vdW-DF3-opt2 run on AlB₂PAs₂ in No. 44, S_As defect, 1 in 18 finished: computed maximum bandgap in the neighbourhood of the Fermi energy = 0.683 eV, computed energy of the lowest unoccupied state relative to the highest occupied state = 0.000 eV
HISS run on LuScS₂Br₂, neutral v_Lu defect in a sheet, 36-atom cell finished: computed maximum bandgap in the neighbourhood of the Fermi energy = 1.939 eV, largest on-site spin moment = 0.722 μB
HSE06 run on K3Ag3Os3I2Cl16 in P1, middle pair finished: computed maximum bandgap in the neighbourhood of the Fermi energy = 1.407 eV, computed energy of the lowest unoccupied state relative to the highest occupied state = 1.209 eV, net spin magnetisation per cell = 6 μB, largest on-site spin moment = 1.351 μB
PBEsol run on magnesium lanthanum hafnium oxide (MgLa₂HfO₆) in No. 14, N_O defect (site 3 of 3), 4.17% N finished: computed maximum bandgap in the neighbourhood of the Fermi energy = 3.291 eV, computed energy of the lowest unoccupied state relative to the highest occupied state = 0.388 eV
HSE06 run on cesium gadolinium sulfide (CsGdS₂) in No. 194, neutral v_Cs defect, 32-atom cell (remark: doubtful: the k-mesh, or the interpolation on it, may be too coarse) finished: computed maximum bandgap in the neighbourhood of the Fermi energy = 2.747 eV
HSE06 run on ordered Sn₀.₇₅Ge₀.₂₅O₂ in No. 21, neutral v_O defect (site 2 of 3), 36-atom cell finished: computed maximum bandgap in the neighbourhood of the Fermi energy = 1.991 eV, computed energy of the lowest unoccupied state relative to the highest occupied state = 1.991 eV
DD-RSH-CAM run on K3NaFe2O8 in P-3m1, Rh substituting for Fe, 1 in 6 (remark: doubtful: the run may have ended in a false, metastable or unconverged electronic or spin state) finished: computed maximum bandgap in the neighbourhood of the Fermi energy = 2.160 eV, computed energy of the lowest unoccupied state relative to the highest occupied state = 0.000 eV, net spin magnetisation per cell = 11 μB
r²SCANh run on GeFCl in No. 1, neutral v_Cl defect (2-fold site), 36-atom cell (remark: doubtful) finished: computed maximum bandgap in the neighbourhood of the Fermi energy = 1.864 eV
r²SCAN-L run on Sn₄S₃Se₄Te in No. 6, neutral v_Sn defect (next to 4 S and 2 Se), 24-atom cell finished: computed maximum bandgap in the neighbourhood of the Fermi energy = 0.327 eV, computed energy of the lowest unoccupied state relative to the highest occupied state = 0.327 eV
HSE06 run on GaAl₄PAs₄ in No. 8, Se_As defect (site 4 of 4), 1 in 16 finished: computed maximum bandgap in the neighbourhood of the Fermi energy = 1.941 eV, computed energy of the lowest unoccupied state relative to the highest occupied state = 0.000 eV
HISS run on ZrS₂Br₂, isolated sheet finished: computed maximum bandgap in the neighbourhood of the Fermi energy = 2.919 eV, computed energy of the lowest unoccupied state relative to the highest occupied state = 2.919 eV
SCAN+rVV10 run on In3Al2As4Sb in C2 finished: computed maximum bandgap in the neighbourhood of the Fermi energy = 0.399 eV, computed energy of the lowest unoccupied state relative to the highest occupied state = 0.399 eV
HSE06 run on Zn6S3Se2Te in P3m1, neutral Zn vacancy (site 6 of 6), 36-atom cell finished: computed maximum bandgap in the neighbourhood of the Fermi energy = 1.898 eV, computed energy of the lowest unoccupied state relative to the highest occupied state = 0.000 eV
HSE06 run on ScCu4Ga3O8 in P2/m, neutral O vacancy (site 2 of 4), 32-atom cell finished: computed maximum bandgap in the neighbourhood of the Fermi energy = 2.577 eV, computed energy of the lowest unoccupied state relative to the highest occupied state = 2.577 eV
HSE06 run on magnesium mercury zinc telluride (Mg₂HgZn₃Te₆) in No. 156, Cl_Te defect (site 1 of 6), 1 in 18 finished: computed maximum bandgap in the neighbourhood of the Fermi energy = 1.016 eV, computed energy of the lowest unoccupied state relative to the highest occupied state = 0.000 eV
PBEsol run on caesium hexachloroantimonate (CsSbCl₆) in No. 148, neutral v_Cs defect, 32-atom cell finished: computed maximum bandgap in the neighbourhood of the Fermi energy = 1.953 eV, computed energy of the lowest unoccupied state relative to the highest occupied state = 0.000 eV